When rhombohedral ordered Cs0.5K0.5Br0.5I0.5 (R3m, no. 160) is calculated with AFQMC, the cohesive energy (E_coh) is 2.961 eV atom⁻¹.
We ran AFQMC on trigonal ordered LiBa0.5Ca0.5As (P-3m1, no. 164) and found that its cohesive energy (E_coh) is 3.301 eV atom⁻¹.
When rhombohedral KInI2 (R3m, no. 160) is calculated with AFQMC, the cohesive energy (E_coh) is 2.670 eV atom⁻¹.
We ran AFQMC on rhombohedral TlGaF6 (R-3, no. 148) and found that its cohesive energy (E_coh) is 3.680 eV atom⁻¹.
When tetragonal KAlS2 (I-42d, no. 122) is calculated with AFQMC, the cohesive energy (E_coh) is 4.143 eV atom⁻¹.
We ran AFQMC on rhombohedral ZnGaPS (R3m, no. 160) and found that its cohesive energy (E_coh) is 3.468 eV atom⁻¹.
We ran AFQMC on Tl2SeBr6 (I4/m) and found that its cohesive energy (E_coh) is 2.287 eV atom⁻¹.
We ran AFQMC on monoclinic BiGaO3 (Cm, no. 8) and found that its cohesive energy (E_coh) is 4.455 eV atom⁻¹.
We ran AFQMC on CsRbLiInH6 (P3m1) and found that its cohesive energy (E_coh) is 2.154 eV atom⁻¹.
We ran AFQMC on monoclinic B4N3P (Pm, no. 6) and found that its cohesive energy (E_coh) is 5.900 eV atom⁻¹.
We ran AFQMC on hexagonal NaBeAs (P-6m2, no. 187) and found that its cohesive energy (E_coh) is 3.019 eV atom⁻¹.
When LiBS2 (I-42d) is calculated with AFQMC, the cohesive energy (E_coh) is 4.384 eV atom⁻¹.
We ran AFQMC on monoclinic HgTeSe2 (C2/m, no. 12) and found that its cohesive energy (E_coh) is 2.166 eV atom⁻¹.
When rhombohedral BiInSe3 (R3m, no. 160) is calculated with AFQMC, the cohesive energy (E_coh) is 3.138 eV atom⁻¹.
When tetragonal ZnGeP2 (P-4m2, no. 115) is calculated with AFQMC, the cohesive energy (E_coh) is 3.329 eV atom⁻¹.
We ran AFQMC on monoclinic InAl2PAs2 (Cm, no. 8) and found that its cohesive energy (E_coh) is 3.766 eV atom⁻¹.
We ran AFQMC on trigonal AuAlS2 (P3m1, no. 156) and found that its cohesive energy (E_coh) is 4.016 eV atom⁻¹.
When orthorhombic BTeF (Amm2, no. 38) is calculated with AFQMC, the cohesive energy (E_coh) is 4.071 eV atom⁻¹.
When tetragonal B4CO4 (I-4, no. 82) is calculated with AFQMC, the cohesive energy (E_coh) is 6.630 eV atom⁻¹.
When wurtzite AlP is calculated with AFQMC, the cohesive energy (E_coh) is 4.313 eV atom⁻¹. As measured, AlP (zincblende, F-43m) has a cohesive energy of 198 kcal/mol.
We ran AFQMC on monoclinic NaAuC2 (C2/m, no. 12) and found that its cohesive energy (E_coh) is 4.714 eV atom⁻¹.
We ran AFQMC on monoclinic Al2SSe2 (Cm, no. 8) and found that its cohesive energy (E_coh) is 4.209 eV atom⁻¹.
We ran AFQMC on Ca2GeSiN4 (I-4) and found that its cohesive energy (E_coh) is 5.068 eV atom⁻¹.
When tetragonal B2NP (P-4m2, no. 115) is calculated with AFQMC, the cohesive energy (E_coh) is 5.527 eV atom⁻¹.
We ran AFQMC on SrO (P4/nmm) and found that its cohesive energy (E_coh) is 4.897 eV atom⁻¹. Experimentally, SrO (Fm-3m) has a cohesive energy of 5.19 eV per atom.
When SrO2 (Cmcm) is calculated with AFQMC, the cohesive energy (E_coh) is 4.433 eV atom⁻¹.
We ran AFQMC on tetragonal RbKMgO2 (I4mm, no. 107) and found that its cohesive energy (E_coh) is 3.260 eV atom⁻¹.
We ran AFQMC on trigonal NaInSe2 (P-3m1, no. 164) and found that its cohesive energy (E_coh) is 3.220 eV atom⁻¹.
We ran AFQMC on monoclinic CsHS (P21/m, no. 11) and found that its cohesive energy (E_coh) is 2.995 eV atom⁻¹.
We ran AFQMC on wurtzite GaP and found that its cohesive energy (E_coh) is 3.757 eV atom⁻¹. As measured, GaP (F-43m) has a cohesive energy of 3.56 eV per atom.
When tetragonal ordered Mg0.5Hg0.5Te (P-4m2, no. 115) is calculated with AFQMC, the cohesive energy (E_coh) is 2.359 eV atom⁻¹.
We ran AFQMC on trigonal SnCdS2 (P-3m1, no. 164) and found that its cohesive energy (E_coh) is 3.194 eV atom⁻¹.